Computed values

Calculations on the (010) surface of Lu11Y12PdO24(O2)12 in Cm with r2SCAN meta-GGA (remark: perhaps lowered by a distortion) yield a surface energy of 1.5 J/m². With r2SCAN meta-GGA, we obtain for the (001) face of Ta6Mo5Fe in No. 71 a work function of 4.7 eV. Calculations on silver in an interstitial position (Ag(i)) in ordered ZnTe0.75Se0.25 in No. 215 with r2SCAN+rVV10 (remark: may include the filling of a band) yield a binding energy of one added Ag atom of -2.25 eV. With HSE06+D3, we obtain for Cu2GeTe2S in Cmc21 a formation energy of -0.2 eV per atom. Calculations on CsYZnS3 in No. 63 with HSE06 hybrid DFT yield a calculated band gap of 3.6 eV. With r2SCAN+rVV10, we obtain for K2Gd2Sb2Se9 in No. 12 a density of 5.36 g/cm³, an energy above competing phases of -22 meV/atom and a cohesive energy of 3.89 eV/atom. With r2SCAN+rVV10, we obtain for the (010) face of ScInSe3 in No. 36 an ionization energy of 6.3 eV. Calculations on NaW2O6 in No. 225 with r2SCAN meta-GGA yield a shear modulus of 131 GPa and a Young's modulus of 333 GPa. With DD-r2SCANH with spin-orbit coupling, we obtain for CuInSnSe4 in I-4 an excess of the least direct gap over the band gap by DD-r2SCANH of 0.00 eV. Calculations on the (100) face of ordered In0.75Ga0.25P in No. 215 with r2SCAN meta-GGA yield an adsorption energy of whole CH4 in r2SCAN of -0.08 eV. Calculations on Ag8Hg3Sn4NbSe16 in No. 1 with r2SCAN+rVV10 yield a formation energy of -0.3 eV per atom. Calculations on SnGeTe3 in No. 14 with HSE06 hybrid DFT yield a calculated least direct gap of 0.89 eV and a calculated band gap with spin-orbit coupling of 0.85 eV.